Within r2SCAN meta-GGA, the CaAuSb(10-10) surface [P6_3mc] (t_film = 12.1 Å) is found to have a surface formation energy of 0.8 J m⁻².
Sb replacing Sn (SbSn) in SnZnCrSe4 [Imma] (1 in every 4 substituted) was studied in PBEsol+DMFT, where its largest long-lived d-shell local moment in the paramagnetic state equals 3.630 μB and its instantaneous d-shell moment (maximum over sites) equals 3.801 μB.
MoPd3Rh5 [Imm2] was studied in MACE-MPA-0 (machine-learned potential), where its formation enthalpy equals -0.1 eV per atom.
the LaAgOSe(100) surface [P4/nmm] (t_film = 10.2 Å) was studied in DFT-LDA, where its CBM depth below vacuum equals 3.2 eV.
O replacing N (ON) (site 3 of 3) in Ti4CrN5 [R-3m] (doped with 20% oxygen) was studied in r2SCAN meta-GGA, where its a-axis lattice constant equals 2.995 Å, its cell length c equals 36.53 Å, its average nearest-neighbor distance at the 6-coordinate dopant site equals 2.203 Å and its ΔV_atom/V_atom equals 0.989 %.
Within r2SCAN meta-GGA, the Ni2AuZn(100) surface [Pmmn] (t_film = 8.5 Å) (remark: doubtful: the cells may differ in a second way, such as a distortion that only some of them made, so their differences needn't come from the stated change) is found to have a surface formation energy of 1.5 J m⁻².
Within r2SCAN+D3(BJ), a sheet of SnSSe [P63mc] (4 layers) is found to have a hole eff. mass (directional harmonic avg.) of 0.421 mₑ.
Within DFT (PBEsol), W replacing Nb (WNb) (5-fold site) in gamma-Nb4N3 [I4/mmm] (1 in every 20 substituted) is found to have a ΔE_sub of 1.8 eV.
the SrBiAs(001) surface [Cmcm] (t_film = 6.5 Å) was studied in r2SCAN meta-GGA, where its surface formation energy equals 0.6 J m⁻².
A neutral Si-on-Ga antisite (SiGa) (4-fold site) in La2Au4Ga3Si [P-4m2] (supercell size: 30 atoms, reference: pure elements) was studied in PET-MAD-S 1.6 (machine-learned potential), where its E_form equals 0.2 eV.
A neutral Ba interstitial in Ba4As [I4/m] (25-atom cell, Ba-rich) was studied in PET-OMat-S (machine-learned potential), where its E_form equals 1.4 eV.
ScAuAg [P4/nmm] was studied in PET-OMat-S (machine-learned potential) (remark: without LO-TO splitting), where its highest phonon wavenumber at q = 0 (without LO–TO splitting) equals 223 cm-1.
Pb2Sn2Se3Te [Pmm2] was studied in DFT (PBEsol), where its calculated energy gap equals 0.0 eV.
Ti6V6Mn2Cu [Fmmm] was studied in DFT (PBEsol), where its formation enthalpy equals -0.1 eV per atom.
Within r2SCAN+SOC, the neutral Al vacancy (VAl) in InAlBSb3 [Imm2] (supercell size: 30 atoms, reference: pure elements) (remark: doubtful: it includes the strain energy of another functional's geometry) is found to have an E_form of 1.6 eV.
Within r2SCAN+rVV10, Cr substituting for Ta (site 1 of 2) in 6R-TaS2 [R3m] (1 in 8) is found to have an a-axis lattice constant of 3.350 Å, a cell length c of 35.86 Å, an average nearest-neighbor distance at the 6-coordinate dopant site of 2.402 Å and a ΔV_atom/V_atom of 0.082 %.